mBEEF gives TiTa$_2$Nb$_5$ [I4/mmm] a V/N of 17 A^3/atom.
SOGGA11 gives V$_3$CuN [Pm$\bar{3}$m] an E$_f$ of -0.6 eV atom⁻¹.
PBEsol predicts that TiHfAu [P$\bar{3}$m1] (on the lattice of TiNbAu) (remark: doubtful) has an ab-plane electron-phonon resistivity at room temperature of 119.0 μΩ·cm, a c-axis ρ$_e$-ph at room temperature of 82.97 μΩ·cm, a λ$_{ep}$ of 0.983 and an electronic mean free path at room temperature of 1.325 nm.
PBEsol gives Mg$_4$Bi [P$\bar{3}$m1] (remark: doubtful) a N(E) within ~0.2 eV of E$_F$ of 0.469 states/eV per atom.